Q: What does HSE06 give for a (0 2 1)-oriented surface of SrNiRuO₆ (C2) (outermost layer O, subsurface Ni, from the bulk band edges)?
A: The E_vac − E_VBM is 6.56 eV.

Q: What does HSE06 give for a (0 1 0)-oriented surface of triclinic tin(II) pyrophosphate (outermost layer Sn, subsurface O, from the bulk band edges)?
A: The E_vac − E_VBM is 6.12 eV.

Q: What does HSE06 give for a (1 0 0)-oriented surface of Hg₂BeTe₃ (Cmc2₁) (outermost layer Hg, subsurface Te, from the bulk band edges)?
A: The E_vac − E_VBM is 5.27 eV.

Q: What does HSE06 give for a (1 1 2)-oriented surface of Cr₂SnTeO₈ (Cmmm) (outermost layer 4 O, subsurface Cr₂SnTe, from the bulk band edges)?
A: The E_vac − E_VBM is 7.74 eV.

Task: estimate the HSE06 result for a (0 1 0)-oriented surface of Ba₃SrRu₂O₉ (C2/c) (outermost layer half a layer of Ba₂Sr₂, subsurface O, from the bulk band edges).
Answer: E_vac − E_VBM 3.92 eV

Q: What does HSE06 give for a (1 0 0)-oriented surface of Zn₄Se₃S (P4̄3m) (outermost layer half a layer of Zn, subsurface SeS, from the bulk band edges)?
A: The E_vac − E_VBM is 6.00 eV.

Q: What does r²SCAN give for a (011̄2)-oriented surface of SrTi(BO₃)₂ (R3̄) (outermost layer half a layer of O, subsurface B, O, half a layer of O and SrTi, from the bulk band edges)?
A: The E_vac − E_VBM is 7.52 eV.

Task: estimate the r²SCAN+U result for a (101̄0)-oriented surface of 2H-silver cobalt oxide (outermost layer AgO₂, subsurface 2 Co, from the bulk band edges).
Answer: E_vac − E_VBM 5.91 eV

Task: estimate the r²SCAN result for a (1 0 0)-oriented surface of Rb₃NaTiO₄ (P2₁/c) (outermost layer Rb, subsurface O, from the bulk band edges).
Answer: E_vac − E_VBM 3.41 eV

Q: What does HSE06 give for a (0 1 1)-oriented surface of β-germanium diselenide (outermost layer 2 Se, subsurface Se, Se, Ge and 2 Ge, from the bulk band edges)?
A: The E_vac − E_VBM is 6.30 eV.

Q: What does HSE06 give for a (0 0 1)-oriented surface of AgMg₂GaSe₄ (I4̄2m) (outermost layer half a layer of Mg, subsurface 2 Se, from the bulk band edges)?
A: The E_vac − E_VBM is 7.41 eV.

Task: estimate the r²SCAN+rVV10 result for a (1 1̄ 1)-oriented surface of barium hexafluoroantimonate (P1̄) (outermost layer F, subsurface F and F, from the bulk band edges).
Answer: E_vac − E_VBM 10.56 eV

Q: What does r²SCAN give for a (0001)-oriented surface of Ag₃NSeO₃ (R3c) (outermost layer half a layer of Ag, subsurface Se, from the bulk band edges)?
A: The E_vac − E_VBM is 5.59 eV.

Q: What does HSE06 give for a (0 1 0)-oriented surface of La₄Ga₂O₉ (P2₁/c) (outermost layer 2 Ga, subsurface 2 O, half a layer of O, 2 O and 2 La, from the bulk band edges)?
A: The E_vac − E_VBM is 6.63 eV.

Task: estimate the HSE06 result for a (1 0 1)-oriented surface of anti-K2NiF4-type Ba₄Sb₂O (outermost layer half a layer of BaO, subsurface Ba, from the bulk band edges).
Answer: E_vac − E_VBM 2.47 eV

Q: What does HSE06 give for the (100) surface of LiGaSi2O6 (C2/c) (ending in O over LiGa, from the bulk band edges)?
A: The E_vac − E_VBM is 9.22 eV.